{"formula": "Co3GeSi", "sg": "#63", "case": "-2.4% biaxial strain in the (001) plane", "xc": "GGA-PBEsol", "density of states within about 0.2 eV of the Fermi level [states/eV per atom]": 0.540, "spin polarisation near the Fermi level [%]": -2.13, "largest spin moment on one atom [μB]": 0.594, "mean in-plane stress, positive in tension [GPa]": -8.451}